First-principles data

Compound & Space group & Theory & RPA reaction energy for release of solid Y [eV per Y atom] \\
\hline
YIrGe & Pnma & the RPA on a reaction (on r²SCAN's orbitals) & 1.56 \\